MoW₂Ta (011) [Immm, no. 71] (Ta termination above W and, on the other side, W termination above Mo) was studied in r2SCAN, where its average surface formation energy equals 3.78 J/m² and its average tensile surface stress (τ11 + τ22)/2 equals 3.4 N/m. Within r2SCAN+rVV10, ZnRb₂I₄ (001) [P2₁/m, no. 11] (Rb termination above I) is found to have an outward relaxation of surface Rb atoms relative to the slab center of -0.54 Å.